Calculated properties

Q: What does LAK on r2SCAN geometries give for InP (F-43m) with Hf on 3.12% of the In sites (6.1×10²⁰ cm⁻³) (periodic array of neutral dopants, at the undoped r2SCAN+rVV10 lattice, no spin-orbit coupling) (remark: not checked against measurements; dopant states pin the Fermi level, so the carrier count is an estimate)?
A: The share of the conduction band edge on Hf is 0.3 % and the spin splitting of the conduction band edge (minority minus majority) is 0.009 eV.